Compound & Space group & System & Theory & Result \\
\hline
trigonal ZnSnSSe & P3m1 & (0001)-plane biaxial strain: +3%, cell clamped out of plane & TASK & reciprocal of the direction-averaged inverse hole effective mass 0.615 m_e \\
tetragonal In$_{5}$CoY & P4/mmm & +2.4% uniaxial strain parallel to [001] & r2SCAN & N(E) within ~0.2 eV of E$_{F}$ 0.350 states/eV per atom; elastic strain energy 4.184 meV atom⁻¹; axial stress under uniaxial loading (tensile positive) 2.431 GPa \\